Calculated properties

Formula & Symmetry & System & Theory & Remark & Result \\
\hline
KBe$_{2}$BO$_{3}$F$_{2}$ & R32 & -1.5% biaxial strain in the (10-10) plane & rMS-RPBEl & - & energy relative to the unstrained structure 2.678 meV per atom; average in-plane normal stress (+ tensile, − compressive) -1.844 GPa \\
SnGe2Te6 & C2/c & - & r²SCAN & - & cell volume per atom 36.8 Å³/atom \\
InVO$_{4}$ (indium orthovanadate) & Cmcm & +1.5% shear strain between [010] and [001] & r²SCAN & - & calculated energy band gap 3.60 eV \\
MgZn4O5 & R-3m & - & mBEEF & doubtful & hole eff. mass (directional harmonic avg.) 1.141 m_0 \\
TiAg$_{3}$Te$_{4}$ & P$\bar{4}$3m & - & GGA-PBEsol & - & B$_{0}$ 16 GPa \\
Mn$_{3}$ZnC & Pm$\bar{3}$m & -1.2% biaxial strain in the (110) plane & MACE-MPA-0 (machine-learned potential) & - & cell volume per atom 11.4 Å³/atom \\
RbKMg$_{2}$Sb$_{2}$ & P4mm & - & vdW-DF-cx & - & ΔE$_{f}$ -0.67 eV atom⁻¹ \\
La3BiAs2 & Immm & - & r²SCAN & - & cell volume per atom 32.1 Å³/atom \\
Sr2Rh & Fm-3m & - & GGA-PBEsol & doubtful: the average over energy may be far from the value at the Fermi level itself, and can even change the other way & mean density of states in a window of roughly ±0.2 eV centred on E$_{F}$ 0.950 states/eV per atom \\
Ti4N3 & Cmmm & - & MACE-MPA-0 (machine-learned potential) & - & lowest optical-branch frequency at the BZ center (negative for an imaginary mode) 187.0 cm⁻¹ \\
InGaAlSb$_{3}$ & Cm & - & DFT-LDA & - & ΔE$_{f}$ -0.11 eV atom⁻¹ \\
LiTaN$_{2}$ & I$\bar{4}$2d & - & HSE & - & ΔE$_{f}$ -1.04 eV atom⁻¹ \\